Computed values

* reaction Rh(EtCp)(cod)(g) + 81/2 H2O2(g) → Rh(s) + 15 CO2(g) + 51 H2O(g), cod: 1,5-cyclooctadiene: CCSD(T) with measured sublimation enthalpies reaction enthalpy ΔH at T = 298 K -133.90 eV
* reaction Mo(N(CH3)2)4(g) + 6 SiH2Cl2(g) → MoSi2(s) + 4 SiHCl3(g) + 4 CH3NCH2(g) + 6 H2(g): ωB97M(2) with measured sublimation enthalpies and rev-vdW-DF2's formation energy of the solid (remark: the same calculation in ωB97M-V missed its lab check) reaction enthalpy ΔH at T = 298 K 0.37 eV